First-principles data

Q: What does r2SCAN on HSE06 geometries give for sulfur replacing nitrogen adjacent to lithium replacing aluminum in AlN (charge +2, spin 3/2, about C3v symmetry, nucleus: Li with 4 N at 2.05 to 2.19 Å, 1 S at 2.30 Å and 3 Al at 2.58 Å, part of the defect, 2.05 Å from the atom with the most spin) (remark: the ground state is unsure)?
A: The isotropic hyperfine constant a(⁷Li) is 4.44 MHz, the ⁷Li dipolar hyperfine coupling T (A∥ = a_iso + 2T) is -1.71 MHz, the quadrupole coupling constant χ(⁷Li) is 0.02 MHz and the Voronoi spin population of the atom is 0.092 electrons.

Q: What does r2SCAN on HSE06 geometries give for Fe on Ga's site next to Li on Ga's site in wurtzite GaN (P63mc) (charge 0, spin 5/2, about C1 symmetry, nucleus: Li with 4 N at 1.93 to 2.30 Å, part of the defect, 3.17 Å from the atom with the most spin) (remark: the ground state is unsure; may be spin-contaminated)?
A: The isotropic hyperfine constant a(⁷Li) is -0.98 MHz, the ⁷Li dipolar hyperfine coupling T (A∥ = a_iso + 2T) is -0.63 MHz and the Voronoi spin population of the atom is 0.018 electrons.

Q: What does r2SCAN on HSE06 geometries give for a lithium interstitial defect adjacent to aluminum replacing silicon in low quartz (SiO₂) (charge -1, spin 1/2, about C1 symmetry, nucleus: Li with 4 O at 1.83 to 1.96 Å, 1 Al at 2.56 Å and 1 Si at 2.62 Å, part of the defect, 3.45 Å from the atom with the most spin) (remark: this charge is never the stable one)?
A: The isotropic hyperfine constant a(⁷Li) is 11.9 MHz, the ⁷Li dipolar hyperfine coupling T (A∥ = a_iso + 2T) is 1.58 MHz, the quadrupole coupling constant χ(⁷Li) is 0.08 MHz and the Voronoi spin population of the atom is 0.015 electrons.

Task: estimate the HSE result for In on Ga's site next to Li on Ga's site in β-Ga2O3 (C2/m) (charge -1, spin 1/2, on the Ga site with 4 O at a mean 1.84 Å and the Ga site with 6 O at a mean 2.00 Å, about C1 symmetry, nucleus: Li with 4 O at 1.83 to 2.00 Å, part of the defect, 2.0 Å from the atom with the most spin).
Answer: isotropic hyperfine constant a(⁷Li) -2.74 MHz, ⁷Li dipolar hyperfine coupling T (A∥ = a_iso + 2T) 3.03 MHz, quadrupole coupling constant χ(⁷Li) -0.22 MHz, asymmetry of the EFG tensor 0.11, Voronoi spin population of the atom -0.001 electrons and p-orbital spin population in the atom's PAW sphere -0.001 electrons

Q: What does PBEsol on HSE06 geometries give for lithium at a substitutional site in cubic C (Fd3̄m) (charge 0, spin 3/2, about C3v symmetry, nucleus: Li with 4 C at 1.74 to 1.78 Å, part of the defect, 1.74 Å from the atom with the most spin)?
A: The isotropic hyperfine constant a(⁷Li) is -7.68 MHz, the ⁷Li dipolar hyperfine coupling T (A∥ = a_iso + 2T) is 0.51 MHz, the quadrupole coupling constant χ(⁷Li) is 0.01 MHz and the Voronoi spin population of the atom is 0.300 electrons.

Q: What does PBEsol on HSE06 geometries give for a lithium interstitial defect adjacent to gold at a substitutional site in Si (charge 0, spin 1, about C3v symmetry, nucleus: Li with 9 Si at 2.47 to 2.76 Å and 1 Au at 2.48 Å, part of the defect, 2.48 Å from the atom with the most spin) (remark: the ground state is unsure)?
A: The isotropic hyperfine constant a(⁷Li) is -0.67 MHz, the ⁷Li dipolar hyperfine coupling T (A∥ = a_iso + 2T) is 0.13 MHz, the quadrupole coupling constant χ(⁷Li) is 0.13 MHz and the Voronoi spin population of the atom is 0.031 electrons.